{"compound": "GeSi4C5", "space_group": "P3m1", "method": "HSE06", "calculated band gap [eV]": 2.55}